Simulation summary

diamond cubic Si (space group Fd-3m), S on Si's site next to interstitial Ni, net spin 0 μB at charge 0 and 1 μB at charge -1, in a metastable form at charge 0 by r2SCAN + one-dimensional multiphonon theory with HSE06 coupling (remark: it has rearranged away from the named sites; other routes probably dominate; such values missed their lab check badly, and real capture can be far faster) → direct multiphonon capture cross-section at 300 K (electron capture at charge 0) 1.9e-16 cm²
Σ5 (310)[001] symmetric tilt grain boundary in rock-salt MgO by DFT-PBEsol (remark: from thin grains and few k-points, so it can be tenths of an eV off) → highest occupied level relative to the bulk valence band maximum 0.01 eV, lowest empty level relative to the bulk conduction band minimum -1.10 eV
Ca2MgPd2 (space group Immm), averaged over orientations, single crystal with fully diffuse surfaces by r2SCAN + a Boltzmann size-effect model (remark: not checked against measurements; its bulk resistivity comes from a calculation that missed its lab check) → square-wire resistivity at 295 K (5 nm wide) 36.9 μΩ cm, square-wire resistivity at 295 K (10 nm wide) 22.1 μΩ cm, square-wire resistivity at 295 K (20 nm wide) 14.6 μΩ cm, square-wire resistivity at 295 K (50 nm wide) 10.0 μΩ cm
wurtzite ZnO with Na on 4.17% of the cation sites and In on 4.17% of the cation sites, stress-free, one quasi-random Zn44Na2In2O48 cell, single domain by DFT (LDA) (remark: not checked against measurements) → piezoelectric constant e33 1.40 C/m², piezoelectric constant e31 -0.68 C/m², piezoelectric constant e15 -0.53 C/m², piezoelectric constant e31,f of a clamped film -1.45 C/m²
alpha-germanium selenide, phosphorus incorporated on the selenium sublattice, atoms exchanged with reservoirs of the pure elements by rev-vdW-DF2 with HSE06 band edges (remark: not checked against measurements) → formation energy with Fermi level in mid gap 0.85 eV, most stable charge with Fermi level in mid gap -1 e
first intermediate in the aqueous cleavage of the Si-O bond of SiF3-OB(OH)2 (a cluster model of borosilicate glass) by HF with H3O⁺, 3 further explicit waters, etchant at 1 mol/L, its parts already together, associative path; at this point: adduct by B3LYP-D4/C-PCM → Si-O distance (bond to the leaving group) 1.656 Å
amorphous In-Ga-Zn oxide (In:Ga:Zn = 2:2:1), O atom (bonded to 2 In and 1 Zn at 1.93 to 2.18 Å), defect-free, quenched sample 7 by r2SCAN with semicore states (remark: such values missed their lab check; a learned potential made the glass) → quadrupole coupling C_Q of ¹⁷O 4.26 MHz
IGZO (InGaZnO$_{4}$) (space group P2/m, #10), zinc monovacancy adjacent to nitrogen incorporated on the oxygen sublattice, cations ordered, energetically most favourable configuration at each charge by DFT-r2SCAN (remark: the supercell may bias an open shell's anisotropy; not checked against measurements) → lowest principal value of the elastic dipole (positive if it expands the crystal) (charge -2, Fermi level at the valence band top) -4.6 eV, middle principal value of the elastic dipole (positive if it expands the crystal) (charge -2, Fermi level at the valence band top) 3.6 eV, highest principal value of the elastic dipole (positive if it expands the crystal) (charge -2, Fermi level at the valence band top) 5.6 eV